We ran PBEsol on half-Heusler ErNiSb [F4̄3m, no. 216] (under biaxial strain of -1.5% in the (001) plane) and found that its ρ_calc is 9.642 g/cc, its mean NN distance is 2.689 angstrom, its shortest Sb nearest-neighbour distance is 2.689 angstrom, its d_max from Sb to its first coordination shell is 2.689 angstrom and its out-of-plane strain normal to (001) is 0.765 %.
We ran r2SCAN on tantalum pentoxide (Ta₂O₅) [I4/mmm, no. 139] and found that its ρ_calc is 5.548 g/cc, its mean NN distance is 1.910 angstrom, its lattice parameter a is 5.260 angstrom, its c is 9.561 angstrom and its minimum nearest-neighbour distance for Ta is 1.888 angstrom. Measurements on Ta2O5 (rhombic) find a density of 8.2 g/cm³.
When CoAgMgSb [Pmn2₁, no. 31] is calculated with PBE, the ρ_calc is 7.439 g/cc, the mean NN distance is 2.701 angstrom, the lattice parameter a is 4.467 angstrom, the b-axis lattice constant is 5.736 angstrom, the c is 5.451 angstrom and the average distance from the Mg site to its 6 nearest neighbors is 2.756 angstrom.
When BaSr₂Sn₃O₉ [P4/mmm, no. 123] is calculated with PBEsol, the ρ_calc is 6.603 g/cc, the mean NN distance is 2.205 angstrom, the lattice parameter a is 4.084 angstrom, the c is 12.25 angstrom and the average distance from the Sn site to its 6 nearest neighbors is 2.042 angstrom.
We ran PBEsol on MoWC2 [P3m1] and found that its ρ_calc is 10.26 g/cc, its mean NN distance is 1.968 angstrom, its lattice parameter a is 3.093 angstrom, its c is 5.934 angstrom and its average distance from the Mo site to its 4 nearest neighbors is 2.023 angstrom.
We ran PBE+D3(BJ) on Hg2PBr [R3m] and found that its ρ_calc is 7.130 g/cc, its mean NN distance is 2.578 angstrom, its lattice parameter a is 4.334 angstrom, its c is 22.00 angstrom and its average distance from the P site to its 4 nearest neighbors is 2.493 angstrom.
When GaAl₂B₂N₅ [R3m, no. 160] (ordered R3m structure with 12% unlike-atom pairs) is calculated with PBEsol, the ρ_calc is 4.054 g/cc, the mean NN distance is 1.694 angstrom, the lattice parameter a is 2.917 angstrom and the c is 71.84 angstrom.
We ran PBEsol on CsN₂ [I4/mmm, no. 139] and found that its ρ_calc is 3.589 g/cc, its mean NN distance is 1.784 angstrom, its lattice parameter a is 4.549 angstrom, its c is 7.196 angstrom and its N-site bond distance averaged over the first neighbor shell is 1.168 angstrom.